Simulation summary

Q: What does hybrid DFT (HSE06) give for Ge3Sb2Se2STe3 (Cm)?
A: The calculated Eg is 0.64 eV.